Simulation summary

Hf1 S4 Ti1 (P3m1, #156) by PBE+D3(BJ) (remark: doubtful: the gap is so narrow that the bands may be inverted) => hole mass (harmonic mean over directions) 0.605 m_e
Ga1 In3 S1 Se3 (P3m1, #156), biaxially strained by -3% in the (0001) plane by r2SCAN+rVV10 => hole mass (harmonic mean over directions) 0.359 m_e, energy relative to the unstrained cell 15.94 meV/atom, mean in-plane stress, positive in tension -3.261 GPa
zinc-blende SnGe, under +0.75% shear between [110] and [001] by MACE-MPA-0 (machine-learned potential) => energy relative to the unstrained cell 0.122 meV/atom, shear stress 0.182 GPa
Ge1 O4 Sn3 (Cm, #8) by GW (G0W0@PBE) (remark: doubtful: the cell's symmetry or starting geometry may have kept it from a lower structure) => calculated band gap 1.8 eV